{"formula": "a-InGaZnO (In:Ga:Zn = 2:2:1) with one O atom replaced by N", "case": "charge -1, as a nitride ion, with N bonded to In at 2.07 Å, In at 2.12 Å, In at 2.15 Å, In at 2.26 Å", "xc": "DFT-r2SCAN", "remark": "a learned potential made the glass", "highest harmonic vibrational frequency of the defect atoms (host fixed) [1/cm]": 665, "net atomic charge of that N from Bader analysis [e]": -1.54}
{"formula": "F-doped amorphous In-Ga-O (one F_O, In:Ga = 2:1)", "case": "+1 charge state, F as fluoride coordinated to one Ga (2.02 Å) and two In (2.14, 2.19 Å)", "xc": "DFT-r2SCAN", "remark": "a learned potential made the glass", "highest harmonic vibrational frequency of the defect atoms (host fixed) [1/cm]": 480, "net atomic charge of that F from Bader analysis [e]": -0.80}
{"formula": "a-InGaZnO (In:Ga:Zn = 2:3:1) with one O atom replaced by F", "case": "defect charge +1, fluoride anion with Ga–F and In–F bonds of 1.86 and 2.13 Å, respectively", "xc": "DFT-r2SCAN", "remark": "a learned potential made the glass", "highest harmonic vibrational frequency of the defect atoms (host fixed) [1/cm]": 488, "net atomic charge of that F from Bader analysis [e]": -0.77}
{"formula": "F interstitial in 1:3:6 (In:Ga:Zn) amorphous In-Ga-Zn oxide", "case": "defect charge -1, fluoride anion with Ga–F and Zn–F bonds of 1.99 and 2.00 Å, respectively", "xc": "DFT-r2SCAN", "remark": "a learned potential made the glass", "highest harmonic vibrational frequency of the defect atoms (host fixed) [1/cm]": 396, "net atomic charge of that F from Bader analysis [e]": -0.80}
{"formula": "F on O's site in amorphous In-Zn oxide (In:Zn = 1:1)", "case": "charge -1, as a fluoride ion, with two electrons trapped near it, with F bonded to Zn at 1.97 Å, Zn at 2.07 Å, In at 2.44 Å", "xc": "DFT-r2SCAN", "remark": "a learned potential made the glass; in a larger cell the conduction band may take its electrons; the ion has left its site, so it's more like an interstitial near a neutral vacancy", "highest harmonic vibrational frequency of the defect atoms (host fixed) [1/cm]": 352, "net atomic charge of that F from Bader analysis [e]": -0.81}
{"formula": "F on O's site in amorphous Ga-Zn oxide (Ga:Zn = 1:1)", "case": "charge +1, as a fluoride ion, with F bonded to Ga at 1.94 Å, Ga at 1.95 Å", "xc": "DFT-r2SCAN", "remark": "a learned potential made the glass", "highest harmonic vibrational frequency of the defect atoms (host fixed) [1/cm]": 413, "net atomic charge of that F from Bader analysis [e]": -0.79}
{"formula": "F-doped amorphous In-Zn-O (one F_O, In:Zn = 1:3)", "case": "charge +1, as a fluoride ion, with F bonded to Zn at 1.96 Å, Zn at 2.26 Å, In at 2.34 Å", "xc": "DFT-r2SCAN", "remark": "a learned potential made the glass", "highest harmonic vibrational frequency of the defect atoms (host fixed) [1/cm]": 372, "net atomic charge of that F from Bader analysis [e]": -0.80}
{"formula": "F interstitial in 10:1:1 (In:Ga:Zn) amorphous In-Ga-Zn oxide", "case": "defect charge -1, fluoride anion with In–F bonds of 2.03 Å and 2.08 Å", "xc": "DFT-r2SCAN", "remark": "a learned potential made the glass", "highest harmonic vibrational frequency of the defect atoms (host fixed) [1/cm]": 550, "net atomic charge of that F from Bader analysis [e]": -0.78}
{"formula": "F-doped amorphous In-Ga-O (one F_O, In:Ga = 1:1)", "case": "charge -1, as a fluoride ion, with two electrons trapped near it, with F bonded to In at 2.21 Å, In at 2.34 Å, In at 2.44 Å", "xc": "DFT-r2SCAN", "remark": "a learned potential made the glass; the ion has left its site, so it's more like an interstitial near a neutral vacancy", "highest harmonic vibrational frequency of the defect atoms (host fixed) [1/cm]": 352, "net atomic charge of that F from Bader analysis [e]": -0.82}
{"formula": "O at an interstitial site in a-InGaZnO4", "case": "charge -2, as an oxide ion, with O bonded to Ga at 1.88 Å, In at 2.16 Å, In at 2.17 Å", "xc": "DFT-r2SCAN", "remark": "a learned potential made the glass", "highest harmonic vibrational frequency of the defect atoms (host fixed) [1/cm]": 546, "net atomic charge of that O from Bader analysis [e]": -1.29}
{"formula": "F interstitial in amorphous In-Ga-O (In:Ga = 1:5)", "case": "defect charge -1, fluoride anion with Ga–F bonds of 1.98 Å and 2.01 Å", "xc": "DFT-r2SCAN", "remark": "a learned potential made the glass", "highest harmonic vibrational frequency of the defect atoms (host fixed) [1/cm]": 380, "net atomic charge of that F from Bader analysis [e]": -0.80}
{"formula": "a-InGaZnO (In:Ga:Zn = 1:2:1) with one O atom replaced by N", "case": "charge -1, as a nitride ion, with N bonded to Ga at 1.82 Å, Ga at 1.85 Å, Ga at 1.87 Å", "xc": "DFT-r2SCAN", "remark": "a learned potential made the glass", "highest harmonic vibrational frequency of the defect atoms (host fixed) [1/cm]": 795, "net atomic charge of that N from Bader analysis [e]": -1.63}
{"formula": "a-InGaZnO (In:Ga:Zn = 5:1:6) with one O atom replaced by N", "case": "charge -1, as a nitride ion, with N bonded to Zn at 1.93 Å, Zn at 1.97 Å, In at 2.04 Å, In at 2.09 Å", "xc": "DFT-r2SCAN", "remark": "a learned potential made the glass", "highest harmonic vibrational frequency of the defect atoms (host fixed) [1/cm]": 710, "net atomic charge of that N from Bader analysis [e]": -1.49}
{"formula": "N-doped amorphous In-Zn-O (one N_O, In:Zn = 2:1)", "case": "charge -1, as a nitride ion, with N bonded to In at 2.04 Å, In at 2.08 Å, In at 2.15 Å, In at 2.23 Å", "xc": "DFT-r2SCAN", "remark": "a learned potential made the glass; in a larger cell the conduction band may take its electrons", "highest harmonic vibrational frequency of the defect atoms (host fixed) [1/cm]": 756, "net atomic charge of that N from Bader analysis [e]": -1.52}
{"formula": "a-InGaZnO (In:Ga:Zn = 1:1:2) with one O atom replaced by N", "case": "charge -1, as a nitride ion, with N bonded to Ga at 1.91 Å, Zn at 1.95 Å, Zn at 1.98 Å, In at 2.08 Å", "xc": "DFT-r2SCAN", "remark": "a learned potential made the glass", "highest harmonic vibrational frequency of the defect atoms (host fixed) [1/cm]": 661, "net atomic charge of that N from Bader analysis [e]": -1.54}
{"formula": "F on O's site in amorphous In-Ga-Zn oxide (In:Ga:Zn = 2:1:2)", "case": "charge +1, as a fluoride ion, with F bonded to In at 2.11 Å, In at 2.14 Å", "xc": "DFT-r2SCAN", "remark": "a learned potential made the glass", "highest harmonic vibrational frequency of the defect atoms (host fixed) [1/cm]": 476, "net atomic charge of that F from Bader analysis [e]": -0.80}
{"formula": "F interstitial in 4:2:3 (In:Ga:Zn) amorphous In-Ga-Zn oxide", "case": "-1 charge state, F as fluoride coordinated to three In atoms at 2.25, 2.31 and 2.46 Å", "xc": "DFT-r2SCAN", "remark": "a learned potential made the glass", "highest harmonic vibrational frequency of the defect atoms (host fixed) [1/cm]": 338, "net atomic charge of that F from Bader analysis [e]": -0.81}
{"formula": "O interstitial in amorphous In-Ga-O (In:Ga = 3:1)", "case": "charge -2, as an oxide ion, with O bonded to Ga at 1.86 Å, Ga at 1.92 Å, In at 2.16 Å", "xc": "DFT-r2SCAN", "remark": "a learned potential made the glass", "highest harmonic vibrational frequency of the defect atoms (host fixed) [1/cm]": 578, "net atomic charge of that O from Bader analysis [e]": -1.31}
{"formula": "O at an interstitial site in a-Ga2O3", "case": "charge -2, as an oxide ion, with O bonded to Ga at 1.84 Å, Ga at 1.89 Å, Ga at 2.05 Å", "xc": "DFT-r2SCAN", "remark": "a learned potential made the glass", "highest harmonic vibrational frequency of the defect atoms (host fixed) [1/cm]": 669, "net atomic charge of that O from Bader analysis [e]": -1.31}
{"formula": "a-InGaZnO (In:Ga:Zn = 1:1:4) with one O atom replaced by N", "case": "charge -1, as a nitride ion, with N bonded to Ga at 1.84 Å, Ga at 1.85 Å, Zn at 1.94 Å, Zn at 2.09 Å", "xc": "DFT-r2SCAN", "remark": "a learned potential made the glass", "highest harmonic vibrational frequency of the defect atoms (host fixed) [1/cm]": 768, "net atomic charge of that N from Bader analysis [e]": -1.62}
{"formula": "interstitial F in amorphous In-Ga-Zn oxide (In:Ga:Zn = 3:2:1)", "case": "charge -1, as a fluoride ion, with F bonded to Ga at 2.00 Å, In at 2.30 Å, In at 2.51 Å", "xc": "DFT-r2SCAN", "remark": "a learned potential made the glass", "highest harmonic vibrational frequency of the defect atoms (host fixed) [1/cm]": 359, "net atomic charge of that F from Bader analysis [e]": -0.80}
{"formula": "Cl-doped amorphous In-Zn-O (one Cl_O, In:Zn = 5:1)", "case": "charge +1, as a chloride ion, with Cl bonded to In at 2.55 Å, In at 2.70 Å, In at 2.86 Å, In at 2.97 Å", "xc": "DFT-r2SCAN", "remark": "a learned potential made the glass", "highest harmonic vibrational frequency of the defect atoms (host fixed) [1/cm]": 285, "net atomic charge of that Cl from Bader analysis [e]": -0.68}
{"formula": "N on O's site in amorphous In-Ga-Zn oxide (In:Ga:Zn = 1:4:1)", "case": "charge -1, as a nitride ion, with N bonded to Ga at 1.86 Å, Ga at 1.88 Å, Ga at 1.92 Å", "xc": "DFT-r2SCAN", "remark": "a learned potential made the glass", "highest harmonic vibrational frequency of the defect atoms (host fixed) [1/cm]": 772, "net atomic charge of that N from Bader analysis [e]": -1.62}
{"formula": "a-InGaZnO (In:Ga:Zn = 3:1:1) with one O atom replaced by Cl", "case": "charge -1, as a chloride ion, with two electrons trapped near it, with Cl bonded to Ga at 2.37 Å, Ga at 2.49 Å, In at 2.76 Å", "xc": "DFT-r2SCAN", "remark": "a learned potential made the glass; in a larger cell the conduction band may take its electrons", "highest harmonic vibrational frequency of the defect atoms (host fixed) [1/cm]": 241, "net atomic charge of that Cl from Bader analysis [e]": -0.67}
{"formula": "Cl on O's site in amorphous In-Ga oxide (In:Ga = 1:2)", "case": "charge +1, as a chloride ion, with Cl bonded to Ga at 2.22 Å, In at 2.57 Å, Ga at 2.67 Å, In at 2.99 Å", "xc": "DFT-r2SCAN", "remark": "a learned potential made the glass", "highest harmonic vibrational frequency of the defect atoms (host fixed) [1/cm]": 318, "net atomic charge of that Cl from Bader analysis [e]": -0.61}
{"formula": "F-doped amorphous In-Zn-O (one F_O, In:Zn = 1:5)", "case": "charge -1, as a fluoride ion, with two electrons trapped near it, with F bonded to Zn at 1.93 Å, Zn at 2.02 Å, Zn at 2.50 Å", "xc": "DFT-r2SCAN", "remark": "a learned potential made the glass; in a larger cell the conduction band may take its electrons", "highest harmonic vibrational frequency of the defect atoms (host fixed) [1/cm]": 441, "net atomic charge of that F from Bader analysis [e]": -0.80}
{"formula": "Cl at an interstitial site in a-In2O3", "case": "charge -1, as a chloride ion, with Cl bonded to In at 2.56 Å, In at 2.97 Å", "xc": "DFT-r2SCAN", "remark": "a learned potential made the glass", "highest harmonic vibrational frequency of the defect atoms (host fixed) [1/cm]": 246, "net atomic charge of that Cl from Bader analysis [e]": -0.68}
{"formula": "N-doped amorphous Ga-Zn-O (one N_O, Ga:Zn = 2:1)", "case": "charge -1, as a nitride ion, with N bonded to Ga at 1.85 Å, Zn at 1.98 Å, Ga at 1.98 Å, Zn at 2.01 Å", "xc": "DFT-r2SCAN", "remark": "a learned potential made the glass", "highest harmonic vibrational frequency of the defect atoms (host fixed) [1/cm]": 711, "net atomic charge of that N from Bader analysis [e]": -1.57}